{"formula": "orthorhombic Ac4GaN5", "sg": "#36", "case": "(100) face, against: water", "xc": "r²SCAN+rVV10", "remark": "about 0.8 eV more on a face of like energy", "ionisation potential from a semi-local functional [eV]": 2.40, "E_vac − E_CBM (semilocal DFT) [eV]": 1.40}
{"formula": "triclinic Rb4MgO3", "sg": "#2", "case": "(1-11) face", "xc": "r²SCAN+rVV10", "remark": "about 0.7 eV more on a face of like energy", "ionisation potential from a semi-local functional [eV]": 1.11, "E_vac − E_CBM (semilocal DFT) [eV]": -1.62}
{"formula": "orthorhombic LiMnO4", "sg": "#63", "case": "(112) face", "xc": "r²SCAN+rVV10", "ionisation potential from a semi-local functional [eV]": 8.34, "E_vac − E_CBM (semilocal DFT) [eV]": 6.71}
{"formula": "Li2HgBr4", "sg": "Fd-3m", "case": "(100) surface", "xc": "r²SCAN+rVV10", "ionisation potential from a semi-local functional [eV]": 7.48, "E_vac − E_CBM (semilocal DFT) [eV]": 5.32}